Simulation summary

Within r²SCAN+rVV10, HNEtMe adsorbed on Si(100)-(2×1), with one OH and one H on each dimer, and every OH on the same side of the row (coverage 0.85 × 10¹⁴ cm⁻², molecular state) is found to have a surface distortion energy of 0.25 eV, an adsorbate contribution to the deformation energy of 0.01 eV, an interaction energy of adsorbate and substrate frozen in their adsorbed geometries of -1.16 eV and a nonlocal vdW term of the adsorption energy of -0.23 eV.

Interstitial H (charge +1; 0.5 Å into the amorphous SiO2 from the interface; nearest its centre are H at 0.0 Å, O at 1.0 Å and O at 1.5 Å) in a stack of SiO2 on (1-100) 4H-SiC was studied in PBEsol on HSE06 geometries (remark: atoms' shifts narrowly missed their lab check; one small model of the interface), where its defect-induced C 1s BE shift in the initial-state approximation (one atom, 3.3 Å from the defect center) equals 0.53 eV, its defect-induced O 1s BE shift in the initial-state approximation (one atom, 3.3 Å from the defect center) equals 0.63 eV, its defect-induced C 1s BE shift in the initial-state approximation (one atom, 3.4 Å from the defect center) equals 0.74 eV and its defect-induced O 1s BE shift in the initial-state approximation (one atom, 3.5 Å from the defect center) equals 0.85 eV.

Within ωB97M-V//ωB97X-D3(BJ), the gas-phase dissociation Hf(NMe2)2(OEt)⁻ → Hf(NMe2)2⁻ + OEt (remark: not checked against measurements; a structure keeps a stray imaginary mode) is found to have a ΔE of dissociation at 0 K of 5.10 eV.

Within ωB97M-V//ωB97X-D3(BJ), gaseous FeOCl⁻ (anion of: chlorooxoiron) is found to have a 2S+1 (ground state) of 5.

Within rev-vdW-DF2//r²SCAN+rVV10, the reaction O-H* + HfCp(NMe2)3 → O-Hf(C5H5)(NMe2)2* + HNMe2 (HfCp(NMe2)3 = (cyclopentadienyl)tris(dimethylamido)hafnium) at a full inhibitor layer of hexafluoroacetylacetone (enol) (bound by Hhfac + OH* → C5HO2F6* + H2O; 2.5 per nm²), less one molecule per cell, on amorphous HfO2 with 6.7 OH per nm² (1.19 nm² cell) (remark: not checked against measurements; one patch of a glass that a learned potential made; the reference layer relaxed to a lower form) is found to have an E(adsorbed products) − E(separated reactants) of -0.71 eV and a net reaction energy with reactants and products at infinite separation of -0.08 eV.

Within scalar-relativistic r²SCAN, an isolated neutral Al–Ba atom pair (minimum-energy electronic state among those found) is found to have a gap from the lowest to the next electron configuration found with the atoms 1.4 Å apart of 0.66 eV, a gap from the lowest to the next electron configuration found with the atoms 1.5 Å apart of 0.91 eV, a gap from the lowest to the next electron configuration found with the atoms 1.6 Å apart of 0.98 eV, a gap from the lowest to the next electron configuration found with the atoms 1.8 Å apart of 0.81 eV, a gap from the lowest to the next electron configuration found with the atoms 2 Å apart of 0.53 eV and a gap from the lowest to the next electron configuration found with the atoms 2.2 Å apart of 0.21 eV.

CO adsorbed on CHC-precovered Rh(111) with 4.0 CHC per nm² (periodic surface cell of 1.01 square nanometres) was studied in rev-vdW-DF2 (remark: the surface itself rearranges), where its shortest interfacial C–Rh bond, adsorbate C to surface Rh equals 2.10 Å and its C–O bond length in the adsorbate equals 1.19 Å.

Within r2SCAN meta-GGA, Si (Fd-3m) with Ge on 1.56% of the Si sites (7.7×10²⁰ cm⁻³) (periodic array of neutral dopants, at the undoped r2SCAN lattice, no spin-orbit coupling) (remark: not checked against measurements) is found to have an energy shift of the top of the valence band on doping, with the cores of the host atoms lined up of 0.009 eV, a band-unfolding weight of the VBM state of 100 %, a percentage contribution of germanium to the valence band maximum (VBM) of 2.5 %, a host-core-aligned shift of the conduction band minimum (CBM) with doping of 0.003 eV, a remaining spectral weight at the bottom of the conduction band of 99 % and a percentage contribution of germanium to the conduction band minimum (CBM) of 1.9 %.

The reaction N-H* + MoCl5 → N-MoCl4* + HCl at a full inhibitor layer of butanoic acid (bound by nPrCOOH + NH2* → C4H7O2* + NH3; 4.3 per nm²) on a-Si3N4 slab terminated by NH2 (4.3 nm⁻²) and NH (4.3 nm⁻²) (1.16 nm² surface unit cell, gas-phase pressure of 10 Pa) was studied in transition-state theory on r²SCAN+rVV10 (remark: not checked against measurements; from a constrained structure, not a true saddle; its edge-sharing tetrahedra may be unusually reactive; its electronic state is in doubt; one patch of a glass that a learned potential made; the separated products may be too high; the slab has a lower form; with estimated vibrations), where its log10(r_net / s⁻¹) per site at 250 °C, competing reactions neglected equals -14.1, its log10(r_net / s⁻¹) per site at 400 °C, competing reactions neglected equals -11.4 and its log10(r_net / s⁻¹) per site at 550 °C, competing reactions neglected equals -9.7.

Within rev-vdW-DF2//PBE0-D3(BJ), the gas-phase reaction cyclo[C(CHCH3)CHCHCHCH] → cyclo[C(CHCH2)CHCHCHCH] + H is found to have a reaction enthalpy at 298 K of 328.4 kJ mol⁻¹.

An O atom (bonded to 1 In, 1 Ga and 1 Zn; 2.48 Å from the defect) at an O vacancy holding one H (charge -1; as H on metal; the missing O was bonded to 2 In and 2 Ga; nearest metals Ga at 2.1 Å, In at 2.4 Å, Ga at 2.4 Å, In at 2.8 Å and In at 3.2 Å) in amorphous InGaZnO4 (cooled at 270 K/ps) was studied in r2SCAN meta-GGA (remark: not checked against measurements; a learned potential made the glass; it may ionize in a larger cell; metals trap two of the electrons, and in HSE06 such forms are almost never as stable as charge +1; includes a lasting rearrangement of the glass; without the cell's charged background, about 0.2 eV higher per unit of positive charge; with the core hole its sign may differ), where its initial-state chemical shift of the O 1s binding energy from its mean in the defect-free film equals -0.39 eV and its initial-state O 1s core-level shift (CLS) from the same atom's binding energy in the pristine structure equals -0.11 eV.

Within DLPNO-CCSD(T)/CBS//B3LYP-D4 plus ωB97M-V/SMD solvation, H2O + Si(OH)2(NHSiH3)(CH2SiH3) → SiH3(NH2) + Si(OH)3(CH2SiH3) (in water) (un-ionized molecules at 1 M in pure water, without explicit solvation) (remark: checked against only a few measurements) is found to have a Gibbs free energy of reaction at 25 °C of -36.2 kJ mol⁻¹.

A Fe-for-Ti substitution in anatase O2Ti (charge -1, spin 5/2, about D2d symmetry, nucleus: O with 2 Ti at 1.88 to 1.95 Å and 1 Fe at 1.98 Å, 1.98 Å from the atom with the most spin, mean of 4 alike) was studied in r²SCAN on HSE06 geometries (remark: in a test radical the isotropic part was over 25% off the all-electron value), where its ¹⁷O isotropic hyperfine coupling constant equals -15.2 MHz and its electron–nuclear dipolar coupling constant T for ¹⁷O (A∥ = A_iso + 2T) equals -2.02 MHz.

MoO2Cl2 adsorbed on a full inhibitor layer of butylphosphonic acid (bound by BuPO3H2 → PC4H10O3* + ½ H2; 5.6 per nm²), less one molecule per cell, on bare TiN(100) surface (1.78 nm² periodic slab model) was studied in r²SCAN+rVV10 (remark: the adsorbed precursor is ionized, so this holds only at about one per cell), where its d_min(Cl_molecule–H_inhibitor) equals 2.76 Å, its z-position of the precursor Mo relative to the top heavy atom of the undisturbed layer equals -0.1 Å and its net Bader charge of the adsorbed molecule equals -0.43 e.

the CHNH* fragmentation step giving CH* + NH* on an Ru(10-11) slab was studied in rev-vdW-DF2 (remark: this method missed its lab check), where its energy barrier for the surface reaction from the adsorbed initial state equals 1.01 eV.

a Ga dangling bond (backed by two As and one O) with added F near the interface of Al2O3 on cation-terminated In0.5Ga0.5As(001) (within In0.5Ga0.5As at 0.3 Å from interface 2, formed by Al2O3 and the lower In0.5Ga0.5As(001) surface ending in a cation plane) was studied in HISS (remark: one site in one model; the site was built around H, so may be tight; a lower structure may be missing; the passivant also bonds to other atoms; not checked against measurements), where its energy gain on capture of a free F atom (positive if bound) without change of the charge state 0 equals 5.58 eV, its binding energy with respect to free atomic fluorine (positive if favorable) for a Fermi level at the In0.5Ga0.5As valence band edge equals 4.19 eV, its energy cost of removing the bound F as a free atom with E_F at mid-gap of In0.5Ga0.5As equals 4.61 eV and its BE w.r.t. free F atom (positive = bound, E_F at In0.5Ga0.5As CB edge) equals 5.03 eV.

H2(a) → 2 H(a), CoSi(100), Co/Si termination was studied in rev-vdW-DF2 (remark: not checked against measurements), where its ΔE_r (each adsorbed species calculated separately) equals 0.21 eV.

the elementary step MoO2Br2* → MoOBr2* + O* on Br-covered Mo(110) with 5.3 preadsorbed Br atoms per nm² (periodic surface cell of 1.12 square nanometres) was studied in harmonic transition-state theory on rev-vdW-DF2 (remark: this method missed its lab check on clean surfaces' barriers; the saddle has no imaginary mode on a rigid slab; the layer rearranges into a higher form than its reference, and a lower one may exist; may be too fast, as any rise to the separated fragments isn't counted), where its log10(s_r) at 300 °C, with s_r the reactive sticking coefficient without blocking by the layer equals 0.0.

Si-substituted Al0.75Sc0.25N in the rocksalt structure (cation-site occupancy: 18.8% Si, 6.25% compensating vacancies) (σ = 0, single SQS configuration, Al24Sc12Si9N48) was studied in r²SCAN+rVV10, where its effective CN of N equals 4.9 and its average length of bonds to N equals 2.015 Å.

Within ωB97M-V//PBE0-D3(BJ), the gas-phase reaction GaH2(nPr) → GaH + C3H8 (remark: not checked against measurements) is found to have a reaction enthalpy at 298 K of 40.1 kJ mol⁻¹, a reaction Gibbs free energy at 298 K and 1 bar of 3 kJ mol⁻¹, a reaction Gibbs free energy at 500 K and 1 bar of -22 kJ mol⁻¹ and a reaction Gibbs free energy at 700 K and 1 bar of -46 kJ mol⁻¹.

the gas-phase dissociation ZnMe(OMe)⁺ → Zn(OMe)⁺ + CH3 was studied in ωB97M-V//ωB97X-D3(BJ) (remark: not checked against measurements), where its ΔE of dissociation at 0 K equals 2.61 eV.

Within r²SCAN on r²SCAN+rVV10 geometries, the reaction Si-N + NH3 → Si-NH2 + H-N of one molecule with one Si-N bond in amorphous Si4O5N2 (at one 1.81 Å bond picked for a low transition state, with the attacked Si bonded to 2 O and 2 N, and the leaving N to 3 Si at angles of 86° and 150° to the bond) (remark: barely checked against measurements; a learned potential made the glass; other bonds change too; probably about 0.2 eV too low, to judge by coupled cluster on molecules; includes the molecule's move from another atom, where it may react more easily) is found to have an activation energy E_a from the lowest-energy pre-reaction state at the bond of 1.11 eV.

Within ωB97M-V//ωB97X-D3(BJ), the gas-phase dissociation B(vinyl)Cl2⁻ → B(vinyl)Cl + Cl⁻ (remark: not checked against measurements) is found to have a ΔE of dissociation at 0 K of 2.38 eV.

an isolated pair of neutral Co and Cd atoms (lowest electronic state found) was studied in scalar-relativistic r²SCAN, where its highest occupied molecular orbital (HOMO) energy at r = 1.3 Å equals -4.01 eV, its highest occupied molecular orbital (HOMO) energy at r = 1.4 Å equals -3.60 eV, its highest occupied molecular orbital (HOMO) energy at r = 1.5 Å equals -3.85 eV, its highest occupied molecular orbital (HOMO) energy at r = 1.6 Å equals -3.87 eV, its highest occupied molecular orbital (HOMO) energy at r = 1.8 Å equals -4.05 eV and its highest occupied molecular orbital (HOMO) energy at r = 2 Å equals -4.17 eV.